Calculated properties

melt-quenched amorphous InGaZnO4 (quench rate 270 K/ps), Zn atom (bonded to 4 O; 3.60 Å from the defect) at interstitial H (charge -1; as H on metal; nearest metals Zn at 1.6 Å, Zn at 1.8 Å, In at 2.7 Å, Zn at 3.2 Å and Zn at 3.6 Å) by r²SCAN (remark: such values missed their lab check; a learned potential made the glass; the structure isn't a minimum in HSE06; usually not the lowest form at this charge) → ⁶⁷Zn quadrupole coupling constant (C_Q) -15.7 MHz, quadrupolar asymmetry 0.32